{"compound": "TaKOBr4", "space_group": "No. 5", "method": "r2SCAN with spin–orbit coupling", "valence-band spin splitting [meV]": 32, "valence-band spin-splitting coefficient α [eV Å]": 0.41, "conduction-band spin splitting [meV]": 30}
{"compound": "Ca10As6O24Se", "space_group": "No. 147", "method": "r2SCAN with spin–orbit coupling", "valence-band spin splitting [meV]": 0.00, "valence-band spin-splitting coefficient α [eV Å]": 0.00, "conduction-band spin splitting [meV]": 0.00, "conduction-band spin-splitting constant α [eV Å]": 0.00}